rhombohedral SiP (R3m) | LDA | C44: 16.24 GPa | ν (Hill average): 0.208
Mn2TiS4 (Cm), -1.6% biaxial strain in the (001) plane | r²SCAN | total magnetic moment per atom: 1.4 μB per atom